crystal & space group & functional & static k value \\
\hline
Nb₂VO₄ (niobium vanadium oxide) & No. 58 & r2SCAN+U, with PBEsol+U's ε∞ & 14 \\
TiVO3 & R3c & r2SCAN+U, with HSE06's ε∞ & 31 \\